According to PET-OMat-S (machine-learned potential), monoclinic Ta$_{2}$MoGe$_{2}$Si$_{4}$ [C2] has a lowest optical phonon at the zone centre (negative if imaginary) of 116.2 cm⁻¹.
According to LDA, V2CrC2 [Cmc21] has a density of states within about 0.2 eV of the Fermi level of 0.667 states/eV per atom.
According to r2SCAN, orthorhombic Au$_{7}$AgCuSn$_{3}$ [Imm2] has a formation energy of 0.02 eV/atom.
According to r2SCAN, orthorhombic UCo$_{2}$Ni$_{2}$Sn [Imm2] ((100)-plane biaxial strain: +1.2%) (remark: doubtful: the average over energy may be far from the value at the Fermi level itself, and can even change the other way) has a density of states within about 0.2 eV of the Fermi level of 1.100 states/eV per atom.
According to PET-OMAD-S (machine-learned potential), Ta3WCN2 [Imm2, no. 44] has a shear modulus (Hill average) of 149.1 GPa, a Young's modulus (Hill average) of 385.9 GPa, a Poisson's ratio (Hill average) of 0.294, a longitudinal speed of sound in a polycrystal of 5.692 km/s, a transverse speed of sound in a polycrystal of 3.075 km/s and an elastic Debye temperature of 452.2 K.
At the r2SCAN level, orthorhombic In$_{2}$C$_{3}$P$_{6}$ [Cmmm] shows a formation energy of 0.63 eV/atom.
At the r2SCAN level, Ta3W13 [Amm2] (at 5 GPa) shows a longest distance from Ta to its first shell of neighbours of 2.785 Å and a change in volume of -1.629 %.
At the PBEsol level, hexagonal LaNi$_{2}$Ga [P6$_{3}$/mmc] shows a volume of 17.7 Å³/atom.
According to PET-OMat-S (machine-learned potential), cubic Hf$_{2}$Mn$_{6}$B [Fm$\bar{3}$m] has a lowest optical phonon at the zone centre (negative if imaginary) of 51.58 cm⁻¹.
According to CHGNet 0.3.0 (machine-learned potential), HfNbF6 [Fm-3m] (-1% biaxial strain in the (111) plane) has an energy relative to the unstrained cell of 0.190 meV/atom and a mean in-plane stress, positive in tension of -0.055 GPa.
According to PBEsol, tetragonal CuFeBi [P4/nmm] (+1.6% strain applied along the [001] axis) has a lattice constant a of 3.910 Å, a lattice constant c of 6.640 Å, a density of 10.74 g/cm³, a mean distance to the nearest neighbour of 2.617 Å, a shortest distance from Cu to its first shell of neighbours of 2.523 Å and a longest distance from Cu to its first shell of neighbours of 2.979 Å.
At the r2SCAN+rVV10 level, rhombohedral Ge$_{2}$Bi$_{2}$S$_{2}$Te$_{3}$ [R3m] ((0001)-plane biaxial strain: -0.8%) shows a strain normal to the (0001) plane of 0.832 %.